When MgYAgCu (F-43m) is calculated with DFT (PBEsol), the density of states within about 0.2 eV of the Fermi level is 0.778 states/eV per atom, the mean Fermi velocity is 4.808 10⁵ m/s, the shear modulus (Hill average) is 20.52 GPa, the Young's modulus (Hill average) is 56.47 GPa, the elastic constant C11 is 101.1 GPa and the elastic constant C12 is 63.31 GPa.